AlN(0001) with 75% F coverage relative to the top-layer Al sites, Cl atom (bonded to Al, and to Al of the surface; Cl-Al 2.56 Å, Cl-surface Al 2.21 Å) of intact adsorbed AlCl3, coverage 1.00 × 10¹⁴ cm⁻² | r2SCAN on r2SCAN+rVV10 geometries (remark: the slab has an unscreened polarization field; partly dissociated, with a bond stretched by over 18%; at best metastable, as a reacted form is lower; a bond of the surface opens) | Bader charge of Cl (ground state) -0.79 e | Bader charge of Cl (with the core hole, counting its charge) -0.01 e | adsorbate's gain of Bader electrons with the core hole (which overstates the charge transfer) 0.17
amorphous In-Ga-Zn-O (In:Ga:Zn = 2:1:2), O atom (bonded to 2 Ga and 2 Zn; 3.45 Å from the defect) at an O vacancy (charge 0; the missing O was bonded to 1 In, 1 Ga and 1 Zn; nearest metals Ga at 1.7 Å, Zn at 1.8 Å, Zn at 2.6 Å, In at 2.9 Å and Ga at 3.7 Å) | r2SCAN (remark: such values missed their lab check; a learned potential made the glass) | quadrupole coupling C_Q of ¹⁷O -2.45 MHz | field-gradient asymmetry η 0.72
(111)-oriented polar orthorhombic ZrO2 (space group Pca2_1) between short-circuited (0001)-oriented ruthenium electrodes, 6 cation planes thick, hcp Ru strained to fit the film, abrupt single-domain model, polarization counted from cubic fluorite, with 1/2 O removed for each outermost cation at its top interface, polarized away from the top interface | RPBE on r2SCAN+rVV10 geometries (remark: not checked against measurements) | out-of-plane electric field in the film (negative if it opposes the polarization) 2.5 MV/cm
low-density a-InGaZnO4 (ρ = 5.53 g/cm³), O atom (bonded to 2 In and 1 Ga; 2.68 Å from the defect) at interstitial H (charge +1; as a hydroxyl; nearest metals In at 2.7 Å, In at 2.8 Å, In at 3.0 Å, Ga at 3.2 Å and Ga at 3.3 Å) | r2SCAN (remark: not checked against measurements; a learned potential made the glass; includes a lasting rearrangement of the glass; without the cell's charged background, about 0.2 eV higher per unit of positive charge; with the core hole its sign may differ) | initial-state O 1s binding-energy shift (relative to its element's mean in the defect-free film) 0.01 eV | initial-state O 1s binding-energy shift (relative to the same atom without the defect) 0.05 eV
ZnSe, V_Zn–V_Se, global-minimum configuration found for each charge state | r2SCAN (remark: not checked against measurements) | lowest principal value of the elastic dipole (positive if it expands the crystal) (charge 0) -0.8 eV | middle principal value of the elastic dipole (positive if it expands the crystal) (charge 0) 1.6 eV | highest principal value of the elastic dipole (positive if it expands the crystal) (charge 0) 1.6 eV
OH-terminated α-cristobalite SiO2(101) bearing 4.9 single Si–OH groups per square nanometer, Si atom (in C3H9ClSbSeSi; bonded to 3 C and Se) of the adsorbed product of the step O-SbCl2* + Se(SiMe3)2 → O-SbCl(Se(SiMe3))* + SiMe3Cl (earlier: SbCl3 binds at O-H and loses Cl as HCl), coverage 0.61 × 10¹⁴ cm⁻² | PBEsol ΔSCF on r2SCAN+rVV10 geometries (remark: its lab check passed, but had no case like this; the product may have lower forms; less sure, as electrons probably drifted into a level that the hole pulls down) | core-level Si 2p3/2 binding energy (from the vacuum level of the adsorbate-free surface, calibrated to one measured line) 105.94 eV | core-level Si 2p3/2 binding-energy shift (relative to the substrate's own line) -2.47 eV
sphalerite-structure GaN:(Be,Sn) with 12.5 at.% Be and 12.5 at.% Sn relative to all cations, 0 GPa, Ga36Be6Sn6N48 quasirandom supercell, single configuration | r2SCAN+rVV10 (remark: not checked against measurements) | energy relative to the wurtzite phase -14.8 meV per formula unit
amorphous In-Ga-Zn-O (In:Ga:Zn = 2:1:3), O atom (bonded to 1 In, 1 Ga and 1 Zn; 3.95 Å from the defect) at interstitial H (charge -1; as a hydroxyl; nearest metals Zn at 2.5 Å, Ga at 2.7 Å, Zn at 2.7 Å, In at 2.9 Å and In at 2.9 Å) | LAK on r2SCAN geometries (remark: such values missed their lab check; a learned potential made the glass; it may ionize in a larger cell; metals trap two of the electrons, and in HSE06 such forms are almost never as stable as charge +1; includes a lasting rearrangement of the glass) | quadrupole coupling C_Q of ¹⁷O 3.77 MHz
gaseous As(NCO)3, name: tris(isocyanato)arsine | CCSD(T)//ωB97X-D3(BJ) (remark: not checked against measurements) | vertical ionization energy 10.63 eV | adiabatic ionization energy 9.94 eV | adiabatic electron affinity 1.64 eV | anion vertical detachment energy 3.93 eV
bare (0001) β-Si3N4, Hf atom (bonded to 4 N, and to 3 N of the surface) of intact adsorbed Hf(NEtMe)4, coverage 0.67 × 10¹⁴ cm⁻² | r2SCAN on r2SCAN+rVV10 geometries (remark: the surface is metastable, as it has a lower form; partly dissociated, with a bond stretched by over 18%) | Bader charge of Hf (ground state) 2.45 e
near-interface N_O in an a-SiO2/a-InGaZnO4 stack, at a depth of 1.3 Å in amorphous InGaZnO4 from interface 1, with 1 Ga and 2 In nearest neighbors | HSE06 (remark: one site in one model; one charge is only metastable; the glass itself may hold the carrier; includes a wider rearrangement of the stack; not converged with the cell's size; an unsure charge correction; this method missed its lab check; includes rebonding) | mass-weighted displacement ΔQ between the charge states (+4/+3) 34.8 amu^½ Å
amorphous In-Ga-Zn-O (In:Ga:Zn = 1:1:4), O atom (bonded to 1 In and 3 Zn; 3.29 Å from the defect) at an O vacancy (charge 0; the missing O was bonded to 1 In and 2 Zn; nearest metals Zn at 1.6 Å, Zn at 1.7 Å, In at 1.8 Å, Zn at 2.8 Å and In at 3.0 Å) | r2SCAN (remark: not checked against measurements; a learned potential made the glass; with the core hole its sign may differ) | initial-state O 1s binding-energy shift (relative to its element's mean in the defect-free film) 0.18 eV | initial-state O 1s binding-energy shift (relative to the same atom without the defect) -0.07 eV
HI* → H* + I* on CO-precovered Rh(111) (9.9 CO/nm²), cell cross-section 1.01 nm^2 | harmonic transition-state theory on RPBE//rev-vdW-DF2 (remark: any barrier to entering the layer is left out) | log10 of the reaction probability per collision from the gas (300 °C, if the layer doesn't block it) -13.5
Hf–Tl pair (neutral atoms, isolated), lowest-energy state found, with respect to the isolated atoms | scalar-relativistic Hartree-Fock (remark: not checked against measurements) | interaction energy (1 Å apart) 328.9 eV | interaction energy (1.1 Å apart) 210.4 eV
bare non-crystalline Al2O3, C atom (bonded to 2 H, C and S) of intact adsorbed EtSH, coverage 0.90 × 10¹⁴ cm⁻² | PBEsol ΔSCF on r2SCAN+rVV10 geometries (remark: not checked against measurements; one small patch, and a learned potential made the glass; at best metastable, as a reacted form is lower) | core-level C 1s binding-energy shift (relative to C bonded to 2 H, C and S in gaseous EtSH) 0.21 eV
Nb/N co-doped BaZrO3 perovskite (1 Nb replacing Zr and 1 N replacing O per 8 f.u.), minimum-energy configuration among those sampled, fully optimized, P4 symmetry, a ≤ b ≤ c in pseudocubic notation | PBEsol on r2SCAN+rVV10 geometries (remark: not checked against measurements) | mean Born effective charge of Ba along a 2.76 e | mean Born effective charge of Ba along b 2.76 e | mean Born effective charge of Ba along c 2.73 e | mean Born effective charge of Zr along a 6.21 e | mean Born effective charge of Zr along b 6.21 e | mean Born effective charge of Zr along c 6.20 e
monoclinic HfO2 [P21/c], H_i–Y_Hf, total magnetization (μB): 0 for q = 0, 1 for q = -1 | DD-r2SCAN (remark: one charge is never the lowest (negative U)) | mass-weighted displacement ΔQ between the charge states (0/-1) 2.50 amu^½ Å | largest displacement of an atom between the charge states (0/-1) 0.20 Å
surface reaction AlH3* + CuCl* → AlH3Cl* + Cu* on an Al/Cu-terminated θ-CuAl2(101) slab | optB88-vdW//rev-vdW-DF2 (remark: this method puts whole depositions too far uphill) | reaction energy (each species adsorbed separately) 0.02 eV
the aqueous equilibrium [Ru(C3H2O4)2(H2O)2]⁻ ⇌ [Ru(C3H2O4)2(OH)(H2O)]²⁻ + H⁺, ligand, in any protonation state: malonate | PBE0-D3(BJ)/SMD//B3LYP-D4 with no outer waters and a literature proton hydration energy (remark: the same calculation in ωB97M-V/SMD missed its lab check; the method's mean absolute error on like measurements is 4.1 log units) | pKa at 25 °C 7.3
CdTe [F-43m], interstitial H at the Cd core of the 30° Shockley partial, Burgers vector 1/6⟨112⟩, line along ⟨110⟩, glide plane (111), core structure: glide set, unreconstructed, one defect per 18.5 Å of line | HSE06 on r2SCAN geometries (remark: not checked against measurements; includes the potential of a charged line, which depends on the cell) | transition level above the bulk valence band (+1/-1, at the core) 0.45 eV
the reaction HCN* → CH* + N* on Al-terminated Ni2Al3(10-11) | harmonic transition-state theory on rev-vdW-DF2 (remark: this method missed its lab check on barriers) | log10 of the forward rate constant in s⁻¹ (200 °C) -1.0 | log10 of the forward rate constant in s⁻¹ (300 °C) 1.5 | log10 of the forward rate constant in s⁻¹ (400 °C) 3.3 | log10 of the backward rate constant in s⁻¹ (300 °C, per site at unit coverages) -15.8 | log10 of the reaction probability per collision from the gas (300 °C) 0.0
amorphous In-Ga-Zn oxide (In:Ga:Zn = 4:2:3), O atom (neighbours In at 2.06 Å (which has 3 O), In at 2.15 Å (6 O), In at 2.18 Å (5 O), In at 2.23 Å (5 O); 4.28 Å from the defect) at an O vacancy holding one H (charge 0; as H on metal; the missing O was bonded to 2 In and 1 Zn; nearest metals Zn at 1.8 Å, In at 1.8 Å, In at 3.3 Å, Ga at 3.5 Å and In at 3.5 Å) | HSE06 on r2SCAN geometries (remark: a learned potential made the glass; it may ionize in a larger cell; this form is never the stable one in HSE06) | net s spin on the atom (in its PAW sphere) 0.010 electrons | net p spin on the atom (in its PAW sphere) 0.060 electrons
V_O + H near the interface of o-Hf0.5Zr0.5O2(100) on amorphous SiO2, orthorhombic Hf0.5Zr0.5O2 side, distance to interface 1 = 5.9 Å | HSE06 (remark: one site in one model; the passivant doesn't stay bonded at the defect; a nearby site is lower; a lower state of another sort isn't counted; its depth differs with its charge; this method missed its lab check) | transition level above valence band of orthorhombic Hf0.5Zr0.5O2 (+3/+1) 2.42 eV
amorphous indium-zinc oxide (2:1 In:Zn), O atom (bonded to 4 Zn; 3.02 Å from the defect) at two interstitial H from a split H2 (charge 0; as one H on metal and a hydroxyl; the metals nearest to either H are Zn at 1.6 Å, Zn at 1.7 Å, In at 2.6 Å, Zn at 2.6 Å and In at 2.6 Å) | HSE06 on r2SCAN geometries (remark: such values missed their lab check; a learned potential made the glass) | quadrupole coupling C_Q of ¹⁷O 1.14 MHz
SiH2I adsorbed on the Si-terminated (110) face of Mo3Si after preadsorption of 3.7 PF3 species per nm², cell cross-section 1.35 nm^2 | optB88-vdW//rev-vdW-DF2 (remark: the same calculation in rev-vdW-DF2 missed its lab check on clean surfaces) | formation energy (against SiH4(g), HI(g) and H2(g)) -1.56 eV
Si3H8* → SiH3SiH2SiH2* + H* step on Ni/Si-terminated NiSi(111) carrying 1.3 preadsorbed N,N'-diisopropylacetamidinate (iPr-amd) ligands per nm², 1.54 nm² cell, iPr-amd: N,N'-diisopropylacetamidinate | optB88-vdW//rev-vdW-DF2 (remark: the same calculation in rev-vdW-DF2 missed its lab check on clean surfaces' barriers; getting through the layer probably has a higher barrier) | reverse activation barrier from the separately adsorbed products 1.33 eV | energy of the transition state relative to the gas-phase reactant -0.42 eV
amorphous SiO2 between Mo(110) electrodes with 1.8 more O per nm², Mo atom (bonded to 1 O at 2.38 Å, 1 B at 2.44 Å and 9 Mo at 2.61 to 3.19 Å; bonded to the added B; in the electrode's outer plane) at interstitial B (1.7 Å into the amorphous SiO2 from the electrode's outer plane) in a stack | PBEsol ΔSCF on r2SCAN geometries (remark: atoms' shifts narrowly missed their lab check; one small model of the interface; the stack has a lower, rebuilt form; includes a wider rearrangement of the stack) | core-level Mo 3d5/2 binding energy (from the Fermi level, calibrated to one measured line) 228.04 eV | core-level Mo 3d binding-energy shift (relative to the mean line inside the electrode without the defect) -0.09 eV | initial-state part of the Mo 3d shift (relative to the mean line inside the electrode without the defect) 0.04 eV | final-state (screening) part of the Mo 3d shift (relative to the mean line inside the electrode without the defect) -0.13 eV
gaseous Ni(dmap), name: (1-dimethylamino-2-propoxo)nickel | G0W0@ωB97X-D3(BJ)//ωB97X-D3(BJ) (remark: not checked against measurements) | binding energy of occupied level 1 (counted from the highest, with levels of like energy grouped) 6.6 eV | binding energy of occupied level 2 (counted from the highest, with levels of like energy grouped) 6.8 eV | binding energy of occupied level 3 (counted from the highest, with levels of like energy grouped) 7.3 eV | binding energy of occupied level 4 (counted from the highest, with levels of like energy grouped) 7.4 eV | binding energy of occupied level 5 (counted from the highest, with levels of like energy grouped) 7.7 eV | binding energy of occupied level 6 (counted from the highest, with levels of like energy grouped) 7.9 eV
GeSe2 in the amorphous state, one Kr atom | r2SCAN on r2SCAN+rVV10 geometries (remark: not checked against measurements; a learned potential made the glass; in some cells one of the path's saddles is unconfirmed, so the barrier may be too low) | barrier to permeation (highest point of the easiest path through the glass, relative to the free gas, median over 5 cells) 1.19 eV
the reaction RuF5* → RuF4* + F* on Ru/Si-terminated CsCl-type RuSi(110) precovered with 16.5 Ru per nm², 0.97 nm² cell | harmonic transition-state theory on rev-vdW-DF2 (remark: this method missed its lab check on clean surfaces' barriers; the program warned about an electronic state; it may split as it lands; may be too fast, as any rise to the separated fragments isn't counted) | log10 of the forward rate constant in s⁻¹ (200 °C) 9.4 | log10 of the forward rate constant in s⁻¹ (300 °C) 10.1 | log10 of the forward rate constant in s⁻¹ (400 °C) 10.7
gas-phase abstraction Co(EtCp)2 + CH3 → Co(cyclo[C(CH2CH2)CHCHCHCH])(EtCp) + CH4 | PW6B95-D3(BJ)//ωB97X-D3(BJ) (remark: the same calculation in ωB97M-V missed its lab check on activation energies) | activation enthalpy at 298 K (from separated reactants, triplet path) 42.4 kJ/mol
theta-TaN(0001) terminated by Ta, ordered monolayer of the thiol C18H38S (R-SH → RS* + ½ H2, R = octadecyl), 3.84 molecules/nm², 2 per cell | optB88-vdW on rev-vdW-DF2 geometries (remark: this kind of calculation missed its lab check; such changes were mostly too negative; noisy by about 0.05 eV) | change in work function on coating -1.87 eV